Computed values

formula & case & method & remark & result \\
\hline
Ca-doped InSb (F-43m, 4.5×10²⁰ cm⁻³, 3.12% of In sites substituted) & neutral dopants in a periodic supercell, undoped r2SCAN+rVV10 lattice parameters & r2SCAN meta-GGA & the same calculation in HSE06 missed its lab check & Δm*$_{opt}$/m*$_{opt}$ due to SOC (undoped host, rigid bands, same p) 25 % \\
GaAlAs$_{2}$ (P-4m2) doped with cadmium to 3.4×10²⁰ cm⁻³ (3.12% of the aluminum sites) & periodically doped ordered alloy, neutral impurities, r2SCAN cell parameters from before doping & r2SCAN meta-GGA & the same calculation in HSE06 missed its lab check & Δm*$_{opt}$/m*$_{opt}$ due to SOC (undoped host, rigid bands, same p) 23 % \\
Zn-doped GaP (F-43m, 7.7×10²⁰ cm⁻³, 3.12% of Ga sites substituted) & periodically repeated neutral dopants, lattice constants fixed at the undoped r2SCAN values & r2SCAN meta-GGA & the same calculation in HSE06 missed its lab check & Δm*$_{opt}$/m*$_{opt}$ due to SOC (undoped host, rigid bands, same p) 5 % \\
InAlP$_{2}$:Sn (P-4m2, 12.5% of In sites, [Sn] = 1.4×10²¹ cm⁻³) & periodically doped ordered alloy, neutral impurities, r2SCAN cell parameters from before doping & r2SCAN meta-GGA & the same calculation in HSE06 missed its lab check & optical effective mass change with SOC relative to the value without SOC (undoped host, rigid bands, equal electron count) 1 % \\